At the GW (G₀W₀@r2SCAN) level, LiScTe$_2$ (#164) (start: r²SCAN) shows a calculated band gap E$_g$ of 1.6 eV.
At the DD-r2SCANH with spin-orbit coupling level, Mg$_3$Ta$_2$O$_8$ (#15) shows a calculated band gap E$_g$ of 7.7 eV.
At the HSE06 level, CaNb$_3$O$_6$ (#71) shows a calculated band gap E$_g$ of 0.5 eV.
At the HSE06+D3 level, FeSb$_3$C$_8$N$_8$H$_{20}$F$_{24}$ (#1) shows a calculated band gap E$_g$ of 3.9 eV.
According to an optimally tuned hybrid with spin-orbit coupling, Ba2Bi2O5 (P21/c) has a calculated band gap E$_g$ of 3.2 eV.
According to r2SCANh, Ba$_7$MgSn$_{12}$O$_{32}$ (#8) has a calculated band gap E$_g$ of 3.4 eV.
At the HSE06 level, Cu$_2$ZnIn$_2$S$_5$ (#8) shows a calculated band gap E$_g$ of 1.2 eV.
At the r2SCANh level, Hg3TeS2 (C2) shows a calculated band gap E$_g$ of 1.8 eV.
At the HSE06 level, cubic perovskite KMgF$_3$ shows a calculated band gap E$_g$ of 9.5 eV.
At the an optimally tuned hybrid with spin-orbit coupling level, tetragonal AgGaS$_2$ shows a calculated band gap E$_g$ of 2.6 eV. Experiment gives it a band gap of 2.75 eV (298 K).
At the HSE06 level, Sc$_2$TeS$_2$ (#71) shows a calculated band gap E$_g$ of 1.6 eV.
According to r2SCAN, Mg$_2$BN$_2$Cl (#15) has a calculated band gap E$_g$ of 4.1 eV.
According to HSE06, Ag$_3$Hg$_2$In$_3$Te$_8$ (#81) has a calculated band gap E$_g$ of 0.7 eV.
According to r2SCANh, hexagonal antiperovskite Ba$_3$SbN has a calculated band gap E$_g$ of 1.6 eV.
At the HSE06 level, ordered ZnTe$_{0.2}$Se$_{0.8}$ (#82) shows a calculated band gap E$_g$ of 2.4 eV.
At the evGW0 level, rock-salt KCl (Fm-3m) shows a calculated band gap E$_g$ of 8.9 eV. Measurements on KCl (Fm-3m) find a band gap of 8.4 eV (direct).
At the HSE06 level, La$_7$YCu$_{16}$O$_{32}$ (#5) shows a calculated band gap E$_g$ of 2.1 eV.
At the DD-r2SCANH with spin-orbit coupling level, Ba$_2$Sn$_3$O$_8$ (#12) shows a calculated band gap E$_g$ of 5.3 eV.
At the r2SCAN level, Sc$_{24}$Ge$_8$CN$_{16}$ (#187) (no spin) shows a calculated band gap E$_g$ of 0.0 eV.
At the r2SCAN level, Tc$_2$FeGe$_5$ (#118) shows a calculated band gap E$_g$ of 0.3 eV.
According to HSE06, Ag$_2$PS$_3$ (#14) has a calculated band gap E$_g$ of 2.9 eV.
According to r2SCAN, Zn15Ge16SbP32 (I-4) has a calculated band gap E$_g$ of 0.0 eV.
According to HSE06, B1 InN has a calculated band gap E$_g$ of 1.1 eV. Experimentally, InN (phase not stated) has a band gap of 0.7 eV (298 K, low doping, approximate).
According to HSE06, NaAg$_3$Ga$_{20}$S$_{32}$ (#121) has a calculated band gap E$_g$ of 2.4 eV.